Computed values

solid Hf(C5Me5)(CH6B)3 (CH6B has SMILES [BH3-]C), molecular crystal, space group P43, 4 formula units per primitive cell, hypothetical packing copied from the Zr analogue by PBE0-D4//rev-vdW-DF2 (remark: the same calculation in rev-vdW-DF2 missed its lab check on differences between like compounds) → static sublimation energy (no vibrations) 94.8 kJ/mol, sublimation enthalpy at 298 K (estimated as the static energy minus 2RT) 89.8 kJ/mol, D4 dispersion part of the static sublimation energy 106.2 kJ/mol
solid W(C5Me5)(CF3)(CO)3 (CF3 has SMILES F[C-](F)F), molecular crystal, space group Pna21, 4 formula units per primitive cell by r²SCAN-D4//rev-vdW-DF2 (remark: the same calculation in rev-vdW-DF2 missed its lab check on differences between like compounds) → static sublimation energy (no vibrations) 105.4 kJ/mol, sublimation enthalpy at 298 K (estimated as the static energy minus 2RT) 100.5 kJ/mol, D4 dispersion part of the static sublimation energy 58.8 kJ/mol
solid Ti(hmds)2Cl2, molecular crystal, space group P212121, 4 formula units per primitive cell by r²SCAN-D4//rev-vdW-DF2 (remark: the same calculation in rev-vdW-DF2 missed its lab check on differences between like compounds) → static sublimation energy (no vibrations) 104.3 kJ/mol, sublimation enthalpy at 298 K (estimated as the static energy minus 2RT) 99.3 kJ/mol, D4 dispersion part of the static sublimation energy 77.9 kJ/mol
solid Sn(iPr-amd)2, molecular crystal, space group Pbca, 8 formula units per primitive cell by rev-vdW-DF2 (remark: this method missed its lab check on differences between like compounds; this functional's sublimation energies depend on the pseudopotentials) → static sublimation energy (no vibrations) 128.2 kJ/mol, sublimation enthalpy at 298 K 124.1 kJ/mol, energy to separate the crystal into unrelaxed molecules 133.4 kJ/mol, energy change of a free molecule on relaxing from its shape in the crystal -5.2 kJ/mol
sublimation Al3(C4H9O)3Cl6(s) → Al3(C4H9O)3Cl6(g) (C4H9O has SMILES CCCC[O-]), molecular crystal, space group P-1, 4 formula units per primitive cell, an ordered model of a disordered crystal by rev-vdW-DF2 (remark: this method missed its lab check on differences between like compounds; this functional's sublimation energies depend on the pseudopotentials) → static sublimation energy (no vibrations) 155.9 kJ/mol, sublimation enthalpy at 298 K (estimated as the static energy minus 2RT) 150.9 kJ/mol, energy to separate the crystal into unrelaxed molecules 162.6 kJ/mol, energy change of a free molecule on relaxing from its shape in the crystal -6.7 kJ/mol
solid Fe(C5H4Me)2, molecular crystal, space group P21/c, 4 formula units per primitive cell by PBE0-D4//rev-vdW-DF2 (remark: the same calculation in rev-vdW-DF2 missed its lab check on differences between like compounds) → static sublimation energy (no vibrations) 81.8 kJ/mol, sublimation enthalpy at 298 K (estimated as the static energy minus 2RT) 76.9 kJ/mol, D4 dispersion part of the static sublimation energy 87.8 kJ/mol
solid Zr(C6H10NO2)2(OtBu)2 (C6H10NO2 has SMILES CC([O-])=CC(=O)N(C)C), molecular crystal, space group C2/c, 2 formula units per primitive cell, hypothetical packing copied from the Ti analogue by rev-vdW-DF2 (remark: this method missed its lab check on differences between like compounds; this functional's sublimation energies depend on the pseudopotentials) → static sublimation energy (no vibrations) 156.0 kJ/mol, sublimation enthalpy at 298 K 150.9 kJ/mol, energy to separate the crystal into unrelaxed molecules 165.8 kJ/mol, energy change of a free molecule on relaxing from its shape in the crystal -9.8 kJ/mol
solid Al(C8H19N2)Cl2 (C8H19N2 has SMILES CN(C)CC[N-]C(C)(C)C), molecular crystal, space group P21, 2 formula units per primitive cell by r²SCAN+rVV10//rev-vdW-DF2 (remark: the same calculation in rev-vdW-DF2 missed its lab check on differences between like compounds) → static sublimation energy (no vibrations) 115.0 kJ/mol, sublimation enthalpy at 298 K (estimated as the static energy minus 2RT) 110.0 kJ/mol
solid Al(C19H36N3)Cl2 (C19H36N3 has SMILES CC(C)N(C(=NC1CCCCC1)[N-]C1CCCCC1)C(C)C), molecular crystal, space group C2/c, 2 formula units per primitive cell by r²SCAN-D4//rev-vdW-DF2 (remark: the same calculation in rev-vdW-DF2 missed its lab check on differences between like compounds) → static sublimation energy (no vibrations) 139.5 kJ/mol, sublimation enthalpy at 298 K (estimated as the static energy minus 2RT) 134.6 kJ/mol, D4 dispersion part of the static sublimation energy 83.1 kJ/mol
solid Ga(C17H32N3)(Me)2 (C17H32N3 has SMILES CCN(CC)C(=NC1CCCCC1)[N-]C1CCCCC1), molecular crystal, space group C2/c, 2 formula units per primitive cell, hypothetical packing copied from the Al analogue by r²SCAN-D4//rev-vdW-DF2 (remark: the same calculation in rev-vdW-DF2 missed its lab check on differences between like compounds) → static sublimation energy (no vibrations) 123.6 kJ/mol, sublimation enthalpy at 298 K (estimated as the static energy minus 2RT) 118.6 kJ/mol, D4 dispersion part of the static sublimation energy 84.1 kJ/mol
solid Rh(C6H10)(C5H5) (C6H10 has SMILES C=CCCC=C), molecular crystal, space group Pc, 2 formula units per primitive cell, hypothetical packing copied from the Co analogue, an ordered model of a disordered crystal by rev-vdW-DF2 (remark: this method missed its lab check on differences between like compounds; this functional's sublimation energies depend on the pseudopotentials) → static sublimation energy (no vibrations) 89.5 kJ/mol, sublimation enthalpy at 298 K (estimated as the static energy minus 2RT) 84.5 kJ/mol, energy to separate the crystal into unrelaxed molecules 90.8 kJ/mol, energy change of a free molecule on relaxing from its shape in the crystal -1.3 kJ/mol
sublimation 1/2 Ga2(dmae)2Cl4(s) → GaC4Cl2H10NO(g), molecular crystal, space group P21/c, 2 formula units per primitive cell by r²SCAN+rVV10//rev-vdW-DF2 (remark: the same calculation in rev-vdW-DF2 missed its lab check on differences between like compounds) → static sublimation energy (no vibrations) 152.6 kJ/mol, sublimation enthalpy at 298 K 146.1 kJ/mol
solid Ge2H6S (SMILES [GeH3][S][GeH3]), molecular crystal, space group Pbcn, 8 formula units per primitive cell, hypothetical packing copied from the Si analogue by PBE0-D4//rev-vdW-DF2 (remark: the same calculation in rev-vdW-DF2 missed its lab check on differences between like compounds) → static sublimation energy (no vibrations) 63.7 kJ/mol, sublimation enthalpy at 298 K 58.5 kJ/mol, D4 dispersion part of the static sublimation energy 58.1 kJ/mol
solid In(C6H14NS)2Cl (C6H14NS has SMILES CN(C)CC(C)(C)[S-]), molecular crystal, space group P212121, 4 formula units per primitive cell by r²SCAN-D4//rev-vdW-DF2 (remark: the same calculation in rev-vdW-DF2 missed its lab check on differences between like compounds) → static sublimation energy (no vibrations) 120.5 kJ/mol, sublimation enthalpy at 298 K (estimated as the static energy minus 2RT) 115.5 kJ/mol, D4 dispersion part of the static sublimation energy 72.9 kJ/mol
sublimation 1/2 In2(C7H10F6NO2)2(Me)4(s) → InC9F6H16NO2(g) (C7H10F6NO2 has SMILES COCCNCC([O-])(C(F)(F)F)C(F)(F)F), molecular crystal, space group P21/c, 2 formula units per primitive cell by PBE0-D4//rev-vdW-DF2 (remark: the same calculation in rev-vdW-DF2 missed its lab check on differences between like compounds) → static sublimation energy (no vibrations) 120.4 kJ/mol, sublimation enthalpy at 298 K 113.2 kJ/mol
solid Cu(C13H17N2)2 (C13H17N2 has SMILES CCN=C(C)C=C([N-]C)c1ccccc1), molecular crystal, space group P-1, 2 formula units per primitive cell by rev-vdW-DF2 (remark: this method missed its lab check on differences between like compounds; this functional's sublimation energies depend on the pseudopotentials) → static sublimation energy (no vibrations) 164.8 kJ/mol, sublimation enthalpy at 298 K (estimated as the static energy minus 2RT) 159.8 kJ/mol, energy to separate the crystal into unrelaxed molecules 170.1 kJ/mol, energy change of a free molecule on relaxing from its shape in the crystal -5.3 kJ/mol
solid Hf(acac)3(OiPr), molecular crystal, space group Pna21, 4 formula units per primitive cell, hypothetical packing copied from the Zr analogue by r²SCAN+rVV10//rev-vdW-DF2 (remark: the same calculation in rev-vdW-DF2 missed its lab check on differences between like compounds) → static sublimation energy (no vibrations) 160.4 kJ/mol, sublimation enthalpy at 298 K (estimated as the static energy minus 2RT) 155.4 kJ/mol
the sublimation 1/2 Ti2(C3H9NSi)2(C5H4Me)2Cl2(s) → TiC9ClH16NSi(g) (C3H9NSi has SMILES C[Si](C)(C)[N-2]), molecular crystal, space group P-421c, 4 formula units per primitive cell by r²SCAN+rVV10//rev-vdW-DF2 (remark: the same calculation in rev-vdW-DF2 missed its lab check on differences between like compounds) → static sublimation energy (no vibrations) 282.3 kJ/mol, sublimation enthalpy at 298 K (estimated as the static energy minus 2RT) 277.3 kJ/mol
transfer of Al$_{2}$Br$_{6}$ from the crystal to the gas phase, molecular crystal, space group P21/c, 2 formula units per primitive cell by rev-vdW-DF2 (remark: this method missed its lab check on differences between like compounds; this functional's sublimation energies depend on the pseudopotentials) → static sublimation energy (no vibrations) 97.2 kJ/mol, sublimation enthalpy at 298 K 92.3 kJ/mol, energy to separate the crystal into unrelaxed molecules 97.8 kJ/mol, energy change of a free molecule on relaxing from its shape in the crystal -0.6 kJ/mol
solid Sn(C17H31N2)Cl (C17H31N2 has SMILES CCCCC(=NC1CCCCC1)[N-]C1CCCCC1), molecular crystal, space group Cmc21, 2 formula units per primitive cell by r²SCAN-D4//rev-vdW-DF2 (remark: the same calculation in rev-vdW-DF2 missed its lab check on differences between like compounds) → static sublimation energy (no vibrations) 124.4 kJ/mol, sublimation enthalpy at 298 K (estimated as the static energy minus 2RT) 119.4 kJ/mol, D4 dispersion part of the static sublimation energy 83.2 kJ/mol
solid In2(C10H22N2O2)(Me)4 (C10H22N2O2 has SMILES CC(C)(C)N([O-])CCN([O-])C(C)(C)C), molecular crystal, space group C2/c, 2 formula units per primitive cell, hypothetical packing copied from the Ga analogue by r²SCAN+rVV10//rev-vdW-DF2 (remark: the same calculation in rev-vdW-DF2 missed its lab check on differences between like compounds; the real compound may be bridged, and far less volatile) → static sublimation energy (no vibrations) 126.4 kJ/mol, sublimation enthalpy at 298 K (estimated as the static energy minus 2RT) 121.4 kJ/mol
solid Zr(thd)3(NO3), molecular crystal, space group P-1, 2 formula units per primitive cell, hypothetical packing copied from the Hf analogue, an ordered model of a disordered crystal by PBE0-D4//rev-vdW-DF2 (remark: the same calculation in rev-vdW-DF2 missed its lab check on differences between like compounds) → static sublimation energy (no vibrations) 139.3 kJ/mol, sublimation enthalpy at 298 K (estimated as the static energy minus 2RT) 134.4 kJ/mol, D4 dispersion part of the static sublimation energy 167.3 kJ/mol
solid Y(C5Me5)2(allyl), molecular crystal, space group P21/c, 4 formula units per primitive cell by PBE0-D4//rev-vdW-DF2 (remark: the same calculation in rev-vdW-DF2 missed its lab check on differences between like compounds) → static sublimation energy (no vibrations) 104.5 kJ/mol, sublimation enthalpy at 298 K (estimated as the static energy minus 2RT) 99.5 kJ/mol, D4 dispersion part of the static sublimation energy 123.0 kJ/mol
GeBr$_{4}$ in the solid state, molecular crystal, space group Pa-3, 8 formula units per primitive cell by rev-vdW-DF2 (remark: this method missed its lab check on differences between like compounds; this functional's sublimation energies depend on the pseudopotentials) → static sublimation energy (no vibrations) 65.3 kJ/mol, sublimation enthalpy at 298 K 60.4 kJ/mol, energy to separate the crystal into unrelaxed molecules 65.5 kJ/mol, energy change of a free molecule on relaxing from its shape in the crystal -0.2 kJ/mol
solid Ir(C5Me5)(C6H6), molecular crystal, space group P-1, 4 formula units per primitive cell by rev-vdW-DF2 (remark: this method missed its lab check on differences between like compounds; this functional's sublimation energies depend on the pseudopotentials) → static sublimation energy (no vibrations) 100.2 kJ/mol, sublimation enthalpy at 298 K (estimated as the static energy minus 2RT) 95.3 kJ/mol, energy to separate the crystal into unrelaxed molecules 106.4 kJ/mol, energy change of a free molecule on relaxing from its shape in the crystal -6.2 kJ/mol
solid Mg(C5Me5)2, molecular crystal, space group P21/c, 6 formula units per primitive cell by r²SCAN+rVV10//rev-vdW-DF2 (remark: the same calculation in rev-vdW-DF2 missed its lab check on differences between like compounds) → static sublimation energy (no vibrations) 115.5 kJ/mol, sublimation enthalpy at 298 K (estimated as the static energy minus 2RT) 110.5 kJ/mol
solid Al(py)Br3, molecular crystal, space group P21/c, 4 formula units per primitive cell by rev-vdW-DF2 (remark: this method missed its lab check on differences between like compounds; this functional's sublimation energies depend on the pseudopotentials) → static sublimation energy (no vibrations) 117.4 kJ/mol, sublimation enthalpy at 298 K (estimated as the static energy minus 2RT) 112.4 kJ/mol, energy to separate the crystal into unrelaxed molecules 124.4 kJ/mol, energy change of a free molecule on relaxing from its shape in the crystal -7.0 kJ/mol
solid C8H12Ge (SMILES C=[CH][Ge]([CH]=C)([CH]=C)[CH]=C), molecular crystal, space group Pbca, 8 formula units per primitive cell, hypothetical packing copied from the Si analogue by PBE0-D4//rev-vdW-DF2 (remark: the same calculation in rev-vdW-DF2 missed its lab check on differences between like compounds) → static sublimation energy (no vibrations) 66.8 kJ/mol, sublimation enthalpy at 298 K (estimated as the static energy minus 2RT) 61.9 kJ/mol, D4 dispersion part of the static sublimation energy 72.6 kJ/mol
process 2 CrO$_{2}$F$_{2}$(cr) → Cr$_{2}$F$_{4}$O$_{4}$(g), layered structure, space group P21/c, 4 formula units per primitive cell by PBE0-D4//rev-vdW-DF2 (remark: the same calculation in rev-vdW-DF2 missed its lab check on differences between like compounds; the volume may be wrong, to judge by measurements; the crystal's bond lengths may be wrong, to judge by measurements) → static sublimation energy (no vibrations) 114.2 kJ/mol, sublimation enthalpy at 298 K 108.3 kJ/mol
solid Zr(C4H14NSi2)(OiPr)(C5H5)2 (C4H14NSi2 has SMILES C[SiH](C)[N-][SiH](C)C), molecular crystal, space group P21/c, 4 formula units per primitive cell, an ordered model of a disordered crystal by r²SCAN+rVV10//rev-vdW-DF2 (remark: the same calculation in rev-vdW-DF2 missed its lab check on differences between like compounds) → static sublimation energy (no vibrations) 123.8 kJ/mol, sublimation enthalpy at 298 K (estimated as the static energy minus 2RT) 118.8 kJ/mol
solid Mo(C2HF2N)(CO)5 (C2HF2N has SMILES [C-]#[N+]C(F)F), molecular crystal, space group P-1, 2 formula units per primitive cell, hypothetical packing copied from the Cr analogue by r²SCAN+rVV10//rev-vdW-DF2 (remark: the same calculation in rev-vdW-DF2 missed its lab check on differences between like compounds) → static sublimation energy (no vibrations) 106.9 kJ/mol, sublimation enthalpy at 298 K 101.1 kJ/mol
solid Al(C7H9O2)3 (C7H9O2 has SMILES CC(=O)C1=C([O-])CCC1), molecular crystal, space group P21/c, 4 formula units per primitive cell by r²SCAN-D4//rev-vdW-DF2 (remark: the same calculation in rev-vdW-DF2 missed its lab check on differences between like compounds) → static sublimation energy (no vibrations) 172.1 kJ/mol, sublimation enthalpy at 298 K (estimated as the static energy minus 2RT) 167.1 kJ/mol, D4 dispersion part of the static sublimation energy 105.8 kJ/mol